r2SCAN+rVV10 on rescaled r2SCAN geometries gives an oxygen interstitial in NbB2 in P6/mmm (O2 partial pressure of 1 bar, provided no compound precipitates) (remark: not checked against measurements; the real crystal is probably full of vacancies, unlike this ideal one) a log10 of the equilibrium concentration of dissolved O in atoms per host atom at 100 °C of -27.0, a log10 of the equilibrium concentration of dissolved O in atoms per host atom at 400 °C of -17.1 and a log10 of the equilibrium concentration of dissolved O in atoms per host atom at 800 °C of -12.5.